At the DFT (PBE) level, ordered Sn0.0625Ge0.0625Si0.875 [P-42m, no. 111] (-1.6% biaxial strain parallel to (001)) shows a computed E_gap of 0.21 eV.
At the PBE0@PBE level, ZrGe2O6 [C222, no. 21] shows a computed E_gap of 6.78 eV.
At the DFT (r2SCAN) level, InGaAlN3 [P3m1, no. 156] (+2.25% biaxial strain parallel to (0001)) shows a computed E_gap of 1.00 eV.
According to GW (G0W0@PBE), Al6P5As [P3m1, no. 156] has a computed E_gap of 2.01 eV.
At the PBE+D3(BJ) level, HfSSe [P2/m, no. 10] shows a computed E_gap of 0.38 eV.
At the DFT-LDA level, Ba4PbSn5O15 [P4/mmm] (+6.75% shear strain between [100] and [001]) shows a computed E_gap of 1.09 eV.
According to hybrid DFT (HSE06), Ba2SrWO6 [R-3] has a computed E_gap of 4.46 eV.
According to DFT (PBE), ordered ZnS0.75Se0.25 [Pm, no. 6] has a computed E_gap of 1.95 eV.